Zn3PbSe4 (Pm-3m) by HSE06 hybrid DFT → average volume per atom 22 Å^3/atom
monoclinic Sn4GeS5Se5 (No. 8) by r2SCAN+rVV10 → average volume per atom 24 Å^3/atom
Mg8SbAs3N2 (Amm2) by DFT (PBEsol) → average volume per atom 17 Å^3/atom
Ti6Al2PN (C2/m) by DFT-LDA → average volume per atom 15 Å^3/atom
tetragonal TaRh2Ni (No. 139) by r2SCAN meta-GGA → average volume per atom 14 Å^3/atom
rhombohedral Nb2O3 (No. 148) by PET-OMat-S (machine-learned potential) → average volume per atom 14 Å^3/atom
monoclinic Sc2V2O7 (No. 12) by r2SCAN meta-GGA → average volume per atom 13 Å^3/atom
Co3Zn2Ge2 (R-3m) by r2SCAN meta-GGA → average volume per atom 13 Å^3/atom